First-principles data

Formula & System & Method & Remark & Result \\
\hline
O vacancy with added N near the amorphous Al2O3/amorphous InGa3Zn2O8 interface & 0.7 Å into the a-Al2O3 from interface 1 & TASK & one site in one model; the glass itself may hold the carrier; the passivant doesn't stay bonded at the defect; includes a wider rearrangement of the stack; an unsure charge correction; the same calculation in HSE06 missed its lab check & +5/+4 CTL referenced to the VBM of amorphous InGa3Zn2O8 0.50 eV \\
W_Ga near the a-HfO2/a-InGa3Zn2O8 interface & z = 0.9 Å into a-InGa3Zn2O8 (z = 0 at interface 2), bonding neighbors: 4 O & TASK & one site in one model; the glass itself may hold the carrier; includes a wider rearrangement of the stack; not converged with the cell's size & +3/+2 CTL referenced to the VBM of amorphous InGa3Zn2O8 2.05 eV \\